{"formula": "Pd2CsP4", "sg": "I4/mmm", "xc": "r²SCAN", "formation energy [eV/atom]": -0.4}
{"formula": "In3Pd", "sg": "Cmcm", "xc": "r²SCAN", "magnetic moment [μB/atom]": 0.0}
{"formula": "Ba6Ga12O25", "sg": "C2", "xc": "r²SCAN", "magnetic moment [μB/atom]": 0.0}
{"formula": "AlMgGdO4", "sg": "Pmc21", "xc": "r²SCAN", "shear modulus [GPa]": 106, "Young's modulus [GPa]": 267}
{"formula": "GdSr3B3N6", "sg": "R-3m", "xc": "HSE06", "theoretical band gap [eV]": 3.3}
{"formula": "LuMoP3O12", "sg": "R-3", "xc": "r²SCAN", "density [g/cm³]": 3.66, "energy above competing phases [meV/atom]": 21, "cohesive energy [eV/atom]": 5.74}
{"formula": "BeCs2I4", "sg": "C2/m", "case": "(001) surface", "xc": "band alignment in G0W0 (on r²SCAN's bands)", "remark": "about 0.8 eV less on a face of like energy", "ionisation energy by G0W0 at the most stable face [eV]": 7.19, "electron affinity by G0W0 at the most stable face [eV]": 1.34}
{"formula": "AgKCsTeBr", "sg": "Cmc21", "xc": "r²SCAN", "electronic permittivity by r2SCAN": 4.60}
{"formula": "IrLa2", "sg": "R-3m", "case": "(0001) surface", "xc": "r²SCAN", "work function [eV]": 2.6}
{"formula": "Na8Ba3SrMg4P8O32", "sg": "P-1", "xc": "r²SCAN", "bulk modulus [GPa]": 89}
{"formula": "AuIn11Si12Se36", "sg": "C2", "xc": "HSE06+D3", "theoretical band gap [eV]": 0.9}
{"formula": "W2IrRhY2O12", "sg": "Pc", "xc": "r²SCAN", "bulk modulus [GPa]": 182}
{"formula": "K2MgPd3S2", "sg": "P-3m1", "xc": "r²SCAN", "magnetic moment [μB/atom]": 0.0}
{"formula": "Hf3As3Te", "sg": "I-43m", "xc": "r²SCAN", "density [g/cm³]": 9.29, "energy above competing phases [meV/atom]": 11, "cohesive energy [eV/atom]": 5.32, "states at Fermi level [per eV per atom]": 0.34}
{"formula": "AlTi2GeSbTe", "sg": "P-4m2", "xc": "r²SCAN", "density [g/cm³]": 6.37, "energy above competing phases [meV/atom]": 127, "cohesive energy [eV/atom]": 4.10, "states at Fermi level [per eV per atom]": 0.51}
{"formula": "GaLiSe2", "sg": "P-4m2", "xc": "diffusion Monte Carlo on cohesion (with LDA's fixed nodes)", "cohesive energy by diffusion Monte Carlo [eV per atom]": 3.51}